Relaxed structures from a DFT study of interstitial Co at the 90° Shockley partial in Si (Fd-3m)

They can include metastable forms and reference structures, such as a clean host or a free molecule. Learned potentials proposed many of the starting structures, and made any amorphous part.

The defect in the dipole's cell (CoSi576, charge -1), relaxed in r2SCAN:
577
Lattice="18.8433 -18.9121 -0.0004 21.0148 18.9121 -0.0003 0 0 15.3992" pbc="T T T"
Si 23.084 -12.992 0.045
Si 18.672 -12.202 0.042
Si 25.256 -12.158 0.036
Si 11.932 -9.85 0.037
Si 18.639 -9.842 -0.002
Si 14.171 -9.046 0.003
Si 30.625 3.457 0.019
Si 26.256 9.056 0.002
Si 28.495 9.859 0.037
Si 15.169 12.173 0.031
Si 21.753 12.212 0.04
Si 17.346 12.996 0.044
Si 21.008 -16.151 0.105
Si 16.551 -15.353 0.093
Si 16.459 -12.99 0.051
Si 7.474 -6.655 0.055
Si 9.706 -5.788 0.05
Si 9.695 -3.371 0.07
Si 31.777 -2.881 0.101
Si 5.066 -2.747 0.112
Si 35.353 2.76 0.105
Si 8.648 2.898 0.129
Si 4.341 3.568 0.104
Si 30.726 5.822 0.066
Si 32.965 6.664 0.059
Si 23.969 12.999 0.051
Si 17.246 15.345 0.101
Si 23.87 15.359 0.095
Si 19.419 16.164 0.102
Si 37.948 -0.388 0.197
Si 2.481 0.403 0.197
Co 31.553 1.445 0.244
Si 4.739 -0.392 0.264
Si 35.694 0.406 0.26
Si 9.091 0.619 0.534
Si 31.203 -0.684 0.61
Si 11.36 0.629 1.423
Si 28.986 -0.646 1.485
Si 15.744 -0.395 1.688
Si 18.006 0.396 1.749
Si 24.673 0.403 1.692
Si 26.356 -5.941 1.841
Si 26.403 -3.61 1.801
Si 13.149 -3.473 1.824
Si 19.901 -3.538 1.824
Si 28.606 -2.927 1.792
Si 15.449 -2.74 1.817
Si 22.136 -2.734 1.813
Si 22.413 -0.384 1.752
Si 18.285 2.745 1.811
Si 24.967 2.75 1.817
Si 11.777 2.911 1.782
Si 20.521 3.55 1.823
Si 27.265 3.482 1.818
Si 13.991 3.598 1.799
Si 14.054 5.936 1.839
Si 15.303 -9.829 1.932
Si 21.943 -9.849 1.917
Si 28.521 -9.795 1.862
Si 17.532 -9.047 1.918
Si 24.138 -9.045 1.906
Si 30.74 -6.783 1.858
Si 17.563 -6.686 1.875
Si 24.154 -6.705 1.864
Si 13.085 -5.853 1.88
Si 19.794 -5.896 1.865
Si 20.632 5.909 1.864
Si 27.339 5.863 1.881
Si 16.26 6.706 1.861
Si 22.865 6.7 1.875
Si 9.687 6.801 1.858
Si 16.281 9.051 1.903
Si 22.899 9.063 1.917
Si 11.905 9.813 1.862
Si 25.131 9.847 1.931
Si 18.479 9.853 1.916
Si 17.694 -16.142 2.027
Si 19.891 -15.351 2.022
Si 13.114 -13.002 1.991
Si 19.786 -12.995 1.974
Si 15.332 -12.195 1.971
Si 21.982 -12.202 1.964
Si 10.814 -9.025 1.963
Si 10.827 -6.621 1.963
Si 32.917 -5.97 1.959
Si 6.318 -5.885 1.986
Si 32.854 -3.635 2.022
Si 6.244 -3.513 2.024
Si 34.989 -2.757 2.029
Si 8.465 -2.648 2.031
Si 32.018 2.719 2.036
Si 5.439 2.769 2.039
Si 34.224 3.549 2.034
Si 7.568 3.662 2.041
Si 7.509 5.993 1.967
Si 29.595 6.64 1.974
Si 29.606 9.041 1.968
Si 18.442 12.206 1.963
Si 25.106 12.218 1.97
Si 20.639 13.004 1.971
Si 20.532 15.361 2.02
Si 22.73 16.152 2.028
Si 1.412 -0.399 2.117
Si 39.019 0.41 2.115
Si 34.596 -0.415 2.187
Si 5.806 0.422 2.213
Si 32.339 0.37 2.337
Si 8.086 -0.311 2.393
Si 12.375 -0.304 3.418
Si 28.017 0.31 3.455
Si 25.734 -0.4 3.602
Si 14.668 0.406 3.588
Si 29.648 -3.743 3.733
Si 16.551 -3.538 3.748
Si 23.197 -3.532 3.744
Si 18.812 -2.75 3.745
Si 25.417 -2.745 3.72
Si 12.025 -2.645 3.74
Si 19.081 -0.399 3.682
Si 21.336 0.408 3.683
Si 28.403 2.655 3.729
Si 14.998 2.75 3.716
Si 21.607 2.76 3.745
Si 17.22 3.54 3.74
Si 23.868 3.547 3.748
Si 10.774 3.76 3.733
Si 18.64 -9.841 3.849
Si 25.226 -9.824 3.835
Si 20.853 -9.048 3.838
Si 27.423 -9.048 3.79
Si 14.198 -6.667 3.81
Si 20.883 -6.69 3.796
Si 27.426 -6.728 3.77
Si 29.645 -6.047 3.771
Si 16.452 -5.901 3.795
Si 23.096 -5.888 3.785
Si 17.325 5.897 3.781
Si 23.972 5.91 3.795
Si 10.781 6.065 3.771
Si 13 6.742 3.769
Si 19.54 6.699 3.794
Si 26.228 6.675 3.811
Si 13.003 9.062 3.788
Si 19.572 9.057 3.836
Si 15.198 9.841 3.832
Si 21.787 9.851 3.847
Si 16.46 -12.988 3.903
Si 23.084 -12.992 3.896
Si 18.674 -12.201 3.894
Si 25.256 -12.158 3.886
Si 11.93 -9.85 3.887
Si 14.17 -9.048 3.852
Si 7.474 -6.652 3.908
Si 9.706 -5.787 3.9
Si 9.696 -3.371 3.92
Si 30.74 3.374 3.903
Si 30.718 5.79 3.902
Si 32.951 6.663 3.905
Si 26.257 9.057 3.852
Si 28.494 9.863 3.89
Si 15.166 12.175 3.879
Si 21.754 12.212 3.89
Si 17.341 13.004 3.892
Si 23.969 12.999 3.901
Si 17.239 15.357 3.947
Si 23.87 15.359 3.945
Si 21.008 -16.151 3.956
Si 16.569 -15.349 3.953
Si 31.768 -2.855 3.952
Si 5.066 -2.747 3.962
Si 37.935 -0.391 4.04
Si 2.483 0.403 4.047
Si 35.376 2.764 3.966
Si 8.649 2.898 3.978
Si 4.341 3.568 3.954
Si 19.415 16.164 3.952
Si 4.74 -0.391 4.114
Si 35.671 0.401 4.089
Si 31.333 -0.569 4.345
Si 9.091 0.62 4.383
Si 29.072 -0.612 5.286
Si 11.36 0.63 5.272
Si 15.744 -0.395 5.538
Si 24.668 0.404 5.548
Si 28.649 -2.895 5.635
Si 22.408 -0.386 5.605
Si 18.006 0.395 5.6
Si 11.776 2.911 5.631
Si 13.99 3.598 5.648
Si 28.522 -9.796 5.712
Si 30.738 -6.785 5.707
Si 17.559 -6.691 5.725
Si 24.166 -6.692 5.714
Si 13.085 -5.854 5.731
Si 19.791 -5.9 5.716
Si 26.371 -5.922 5.691
Si 26.434 -3.584 5.651
Si 13.148 -3.473 5.674
Si 19.898 -3.541 5.675
Si 15.449 -2.741 5.667
Si 22.133 -2.735 5.665
Si 18.285 2.745 5.661
Si 24.977 2.75 5.665
Si 20.521 3.549 5.674
Si 27.283 3.48 5.667
Si 14.054 5.936 5.689
Si 20.632 5.908 5.714
Si 27.343 5.862 5.731
Si 16.259 6.706 5.711
Si 22.866 6.7 5.725
Si 9.688 6.8 5.708
Si 11.905 9.811 5.712
Si 13.093 -13.018 5.837
Si 19.789 -12.993 5.824
Si 15.319 -12.21 5.821
Si 21.986 -12.197 5.815
Si 15.295 -9.839 5.782
Si 21.949 -9.843 5.768
Si 17.526 -9.054 5.769
Si 10.815 -9.025 5.813
Si 24.144 -9.036 5.756
Si 10.827 -6.621 5.813
Si 32.914 -5.969 5.808
Si 6.318 -5.884 5.837
Si 7.51 5.993 5.817
Si 29.602 6.629 5.815
Si 29.61 9.034 5.814
Si 16.281 9.051 5.752
Si 22.899 9.063 5.767
Si 25.131 9.847 5.781
Si 18.478 9.855 5.764
Si 18.44 12.209 5.81
Si 25.107 12.218 5.82
Si 20.638 13.005 5.82
Si 17.704 -16.141 5.883
Si 19.899 -15.349 5.876
Si 32.845 -3.635 5.867
Si 6.244 -3.512 5.874
Si 34.98 -2.753 5.88
Si 8.466 -2.648 5.881
Si 31.958 2.663 5.878
Si 5.441 2.769 5.889
Si 34.183 3.522 5.872
Si 7.569 3.662 5.891
Si 20.532 15.361 5.868
Si 22.73 16.153 5.877
Si 1.408 -0.399 5.963
Si 34.615 -0.404 6.049
Si 39.013 0.409 5.958
Si 5.809 0.423 6.062
Si 8.088 -0.31 6.243
Si 32.329 0.323 6.228
Si 12.373 -0.304 7.267
Si 28.055 0.314 7.28
Si 25.758 -0.394 7.443
Si 14.667 0.406 7.437
Si 19.081 -0.399 7.533
Si 21.336 0.408 7.536
Si 27.424 -9.047 7.639
Si 20.886 -6.689 7.645
Si 27.427 -6.727 7.62
Si 29.646 -6.048 7.621
Si 16.452 -5.902 7.645
Si 23.1 -5.885 7.634
Si 29.651 -3.743 7.584
Si 16.551 -3.539 7.599
Si 23.204 -3.528 7.592
Si 18.812 -2.75 7.596
Si 25.427 -2.737 7.568
Si 12.024 -2.646 7.59
Si 14.995 2.75 7.564
Si 28.405 2.658 7.59
Si 21.61 2.759 7.594
Si 17.217 3.541 7.587
Si 23.874 3.547 7.597
Si 10.774 3.759 7.583
Si 17.324 5.897 7.63
Si 23.974 5.91 7.645
Si 10.781 6.065 7.621
Si 13 6.742 7.619
Si 19.539 6.699 7.642
Si 13.003 9.063 7.639
Si 23.086 -12.99 7.746
Si 18.672 -12.202 7.743
Si 25.258 -12.156 7.736
Si 11.93 -9.851 7.738
Si 18.639 -9.842 7.699
Si 25.228 -9.823 7.685
Si 14.169 -9.049 7.703
Si 20.854 -9.048 7.687
Si 14.198 -6.668 7.66
Si 26.23 6.674 7.661
Si 19.572 9.057 7.683
Si 26.257 9.055 7.702
Si 15.198 9.842 7.68
Si 21.786 9.852 7.696
Si 28.496 9.857 7.738
Si 15.166 12.177 7.728
Si 21.754 12.212 7.738
Si 17.341 13.005 7.74
Si 23.969 12.999 7.749
Si 21.015 -16.15 7.806
Si 16.555 -15.35 7.797
Si 16.456 -12.99 7.752
Si 7.475 -6.656 7.756
Si 9.706 -5.788 7.75
Si 9.695 -3.371 7.77
Si 31.778 -2.88 7.816
Si 5.067 -2.746 7.811
Si 35.356 2.759 7.813
Si 8.649 2.898 7.828
Si 30.737 3.381 7.776
Si 4.346 3.569 7.804
Si 30.719 5.796 7.755
Si 32.951 6.662 7.758
Si 17.238 15.357 7.795
Si 23.871 15.359 7.794
Si 19.416 16.164 7.8
Si 37.946 -0.39 7.891
Si 2.485 0.404 7.892
Si 4.741 -0.391 7.961
Si 35.686 0.402 7.952
Si 31.338 -0.603 8.229
Si 9.091 0.62 8.234
Si 29.07 -0.614 9.137
Si 11.36 0.629 9.123
Si 15.741 -0.395 9.387
Si 18.002 0.396 9.449
Si 24.685 0.404 9.395
Si 26.372 -5.921 9.54
Si 26.435 -3.582 9.501
Si 13.147 -3.474 9.523
Si 19.901 -3.54 9.524
Si 28.651 -2.896 9.486
Si 15.447 -2.741 9.517
Si 22.138 -2.734 9.514
Si 22.419 -0.385 9.452
Si 18.281 2.745 9.508
Si 24.976 2.75 9.516
Si 11.777 2.911 9.482
Si 27.28 3.479 9.525
Si 13.991 3.598 9.498
Si 20.516 3.55 9.518
Si 14.054 5.936 9.539
Si 15.295 -9.84 9.633
Si 21.949 -9.842 9.617
Si 28.522 -9.795 9.562
Si 17.526 -9.055 9.619
Si 24.145 -9.035 9.605
Si 30.74 -6.783 9.558
Si 17.56 -6.691 9.575
Si 24.167 -6.691 9.563
Si 13.084 -5.854 9.58
Si 19.793 -5.899 9.565
Si 20.631 5.909 9.562
Si 27.343 5.86 9.583
Si 16.259 6.706 9.56
Si 22.865 6.701 9.573
Si 9.688 6.801 9.558
Si 16.281 9.05 9.6
Si 22.898 9.064 9.616
Si 11.905 9.813 9.562
Si 25.131 9.847 9.63
Si 18.479 9.853 9.612
Si 17.701 -16.14 9.727
Si 19.897 -15.348 9.72
Si 13.092 -13.021 9.69
Si 19.789 -12.992 9.673
Si 15.318 -12.211 9.672
Si 21.986 -12.197 9.664
Si 10.815 -9.027 9.664
Si 10.827 -6.622 9.663
Si 32.918 -5.974 9.661
Si 6.318 -5.885 9.685
Si 32.856 -3.642 9.73
Si 6.244 -3.513 9.723
Si 34.989 -2.757 9.734
Si 8.465 -2.648 9.731
Si 31.953 2.656 9.747
Si 5.442 2.77 9.74
Si 34.178 3.518 9.729
Si 7.57 3.662 9.741
Si 7.51 5.994 9.667
Si 29.602 6.624 9.673
Si 29.611 9.03 9.665
Si 18.442 12.206 9.656
Si 25.106 12.218 9.669
Si 20.639 13.003 9.669
Si 20.534 15.359 9.716
Si 22.731 16.152 9.725
Si 1.417 -0.398 9.81
Si 39.027 0.412 9.805
Si 34.626 -0.409 9.904
Si 5.806 0.422 9.912
Si 8.086 -0.31 10.092
Si 32.343 0.319 10.092
Si 12.374 -0.304 11.118
Si 28.062 0.307 11.143
Si 25.763 -0.396 11.297
Si 14.667 0.407 11.288
Si 29.655 -3.738 11.438
Si 16.55 -3.539 11.447
Si 23.205 -3.528 11.442
Si 18.811 -2.75 11.444
Si 25.428 -2.738 11.419
Si 12.024 -2.646 11.44
Si 19.081 -0.399 11.379
Si 21.336 0.408 11.38
Si 28.399 2.652 11.446
Si 14.997 2.75 11.415
Si 21.599 2.76 11.438
Si 17.219 3.541 11.438
Si 23.857 3.547 11.438
Si 10.775 3.759 11.433
Si 18.64 -9.841 11.548
Si 25.228 -9.822 11.535
Si 20.854 -9.047 11.537
Si 27.424 -9.045 11.489
Si 14.197 -6.668 11.509
Si 20.886 -6.689 11.494
Si 27.428 -6.725 11.47
Si 29.647 -6.044 11.471
Si 16.452 -5.902 11.494
Si 23.1 -5.885 11.484
Si 17.324 5.898 11.48
Si 23.971 5.91 11.493
Si 10.781 6.064 11.47
Si 13 6.742 11.469
Si 19.54 6.7 11.492
Si 26.228 6.675 11.512
Si 13.003 9.063 11.489
Si 19.572 9.058 11.533
Si 15.2 9.837 11.531
Si 21.787 9.852 11.546
Si 16.559 -15.35 11.643
Si 16.458 -12.99 11.602
Si 23.085 -12.991 11.595
Si 18.672 -12.201 11.592
Si 25.257 -12.156 11.585
Si 11.93 -9.853 11.587
Si 14.168 -9.049 11.553
Si 7.474 -6.654 11.604
Si 9.705 -5.788 11.6
Si 9.695 -3.371 11.62
Si 30.721 5.78 11.611
Si 32.949 6.66 11.61
Si 26.256 9.056 11.551
Si 28.494 9.86 11.586
Si 15.17 12.17 11.58
Si 21.753 12.212 11.589
Si 17.346 12.997 11.587
Si 23.969 12.999 11.599
Si 17.248 15.347 11.643
Si 23.87 15.359 11.644
Si 19.422 16.162 11.649
Si 21.01 -16.151 11.655
Si 31.779 -2.865 11.664
Si 5.066 -2.747 11.661
Si 37.96 -0.391 11.733
Si 2.482 0.403 11.745
Si 35.365 2.759 11.665
Si 8.649 2.898 11.678
Si 30.734 3.36 11.656
Si 4.342 3.569 11.653
Si 4.739 -0.391 11.813
Si 35.711 0.404 11.796
Si 31.362 -0.581 12.109
Si 9.09 0.619 12.083
Si 29.088 -0.605 13.009
Si 11.36 0.629 12.972
Si 15.744 -0.395 13.237
Si 24.672 0.4 13.24
Si 28.653 -2.889 13.338
Si 22.412 -0.386 13.298
Si 18.006 0.396 13.298
Si 11.777 2.911 13.332
Si 13.991 3.598 13.349
Si 28.522 -9.796 13.411
Si 30.739 -6.782 13.408
Si 17.561 -6.689 13.424
Si 24.167 -6.691 13.413
Si 13.085 -5.854 13.43
Si 19.792 -5.898 13.414
Si 26.372 -5.919 13.39
Si 26.438 -3.58 13.353
Si 13.148 -3.473 13.373
Si 19.899 -3.54 13.372
Si 15.449 -2.74 13.366
Si 22.133 -2.735 13.361
Si 18.284 2.746 13.36
Si 24.951 2.748 13.353
Si 27.24 3.477 13.358
Si 20.52 3.55 13.371
Si 14.054 5.936 13.389
Si 20.631 5.909 13.413
Si 27.34 5.858 13.432
Si 16.26 6.706 13.411
Si 22.865 6.7 13.424
Si 9.687 6.8 13.407
Si 11.905 9.814 13.411
Si 13.102 -13.017 13.535
Si 19.788 -12.993 13.523
Si 15.323 -12.204 13.522
Si 21.985 -12.197 13.513
Si 15.298 -9.836 13.482
Si 21.949 -9.843 13.467
Si 17.528 -9.051 13.468
Si 10.814 -9.027 13.513
Si 24.144 -9.035 13.455
Si 10.827 -6.622 13.513
Si 32.919 -5.975 13.509
Si 6.318 -5.885 13.535
Si 7.509 5.993 13.516
Si 29.601 6.63 13.519
Si 16.282 9.05 13.452
Si 29.608 9.035 13.511
Si 22.898 9.064 13.466
Si 25.131 9.847 13.48
Si 18.479 9.853 13.464
Si 18.442 12.206 13.509
Si 25.106 12.219 13.519
Si 20.639 13.004 13.52
Si 17.698 -16.141 13.577
Si 19.894 -15.349 13.571
Si 32.862 -3.644 13.567
Si 6.244 -3.513 13.573
Si 35.004 -2.773 13.58
Si 8.465 -2.648 13.581
Si 31.973 2.645 13.609
Si 5.44 2.769 13.589
Si 34.174 3.525 13.569
Si 7.568 3.661 13.59
Si 20.534 15.36 13.569
Si 22.731 16.153 13.577
Si 1.411 -0.399 13.664
Si 34.677 -0.428 13.742
Si 39.018 0.41 13.661
Si 5.806 0.422 13.762
Si 8.086 -0.311 13.943
Si 32.441 0.318 13.928
Si 12.374 -0.304 14.967
Si 28.047 0.309 14.994
Si 25.75 -0.397 15.142
Si 14.668 0.406 15.137
Si 19.082 -0.398 15.23
Si 21.337 0.408 15.231
Si 27.423 -9.048 15.338
Si 20.884 -6.69 15.343
Si 27.425 -6.729 15.319
Si 29.643 -6.048 15.322
Si 16.453 -5.9 15.344
Si 23.096 -5.888 15.332
Si 29.644 -3.744 15.291
Si 16.552 -3.538 15.297
Si 23.199 -3.531 15.289
Si 18.813 -2.749 15.294
Si 25.417 -2.74 15.266
Si 12.024 -2.646 15.29
Si 28.353 2.66 15.267
Si 14.998 2.75 15.265
Si 21.606 2.76 15.293
Si 17.22 3.541 15.289
Si 23.867 3.546 15.295
Si 10.774 3.759 15.283
Si 17.324 5.898 15.331
Si 23.971 5.909 15.344
Si 10.781 6.065 15.32
Si 12.999 6.743 15.318
Si 19.54 6.699 15.343
Si 13.002 9.063 15.338
Si 25.226 -9.825 15.384
Si 20.853 -9.049 15.386
Si 14.199 -6.666 15.359
Si 26.227 6.675 15.359
Si 19.572 9.058 15.385
Si 15.199 9.839 15.381
Si 21.787 9.851 15.396
